Calculated properties

crystal  case  method  remark  initial-state O 1s core-level shift (CLS) from the mean O binding energy in the defect-free film [eV]  defect-induced initial-state shift in the O 1s binding energy of the same atom [eV]
amorphous InGaZnO4 of low density (5.24 g/cm³)  O atom (bonded to 1 In and 2 Ga; 2.93 Å from the defect) at an O vacancy holding one H (charge +1; as H on metal; the missing O was bonded to 2 In and 1 Ga; nearest metals Ga at 1.8 Å, In at 2.3 Å, In at 2.4 Å, Ga at 3.3 Å and In at 3.4 Å)  r²SCAN  not checked against measurements; a learned potential made the glass; without the cell's charged background, about 0.2 eV higher per unit of positive charge; with the core hole its sign may differ  -0.02  -0.42